First-principles data

- low-density a-InGaZnO4 (ρ = 4.75 g/cm³), Zn atom (neighbours O at 1.85, 1.90 and 1.94 Å; nearest metal Ga at 2.99 Å; 2.65 Å from the defect) at interstitial H (charge +1; as a hydroxyl; nearest metals Ga at 2.4 Å, Zn at 2.5 Å, Zn at 2.7 Å, Zn at 2.7 Å and Zn at 3.2 Å): HSE06 ΔSCF on r2SCAN geometries (remark: not checked against measurements; a learned potential made the glass; without the cell's charged background, about 0.2 eV higher per unit of positive charge) zinc 2p core-level binding energy minus its mean value in the film without defects 0.98 eV